formula & system & functional & remark & shortest bond from adsorbate Si to surface Nb [Å] & shortest bond from adsorbate H to surface Nb [Å] & longest Si-H bond length within the adsorbate [Å] \\
\hline
SiH$_4$/Si-terminated NbSi$_2$(10-12) with an Nb precoverage of 16.9 nm⁻² & surface cell area 1.53 nm² & rev-vdW-DF2 & the surface itself rearranges; the layer rearranges into a lower form than its reference; an adsorbed state may be short-lived; it may split as it lands; the layer is metastable & 2.54 & 2.00 & 1.84 \\